Calculated properties

Formula  System  Theory  Remark  Result
zinc-blende gallium arsenide  pair made of a N atom occupying an As lattice site and a Te atom occupying an As lattice site, charge +1, atom: Te with 4 Ga at 2.67 to 2.74 Å, part of the defect  HSE06 ΔSCF on r2SCAN geometries  such values missed their lab check, which had only other elements; one k-point can split like atoms by about 0.3 eV  Te 3d binding energy minus that of tellurium substituting for arsenic in charge state +1 -0.05 eV
cubic cadmium telluride  pair made of an As atom occupying a Te lattice site and a missing Te atom, charge +1, atom: Te with 4 Cd at 2.76 to 2.88 Å, 4.7 Å from the defect  r2SCAN ΔSCF  such values missed their lab check, which had only other elements  ΔBE(Te 3d) vs. defect-free bulk 0.42 eV; initial-state Te 3d binding-energy shift with respect to the pristine crystal 0.42 eV; final-state relaxation contribution to the Te 3d BE shift from the perfect-lattice value 0.00 eV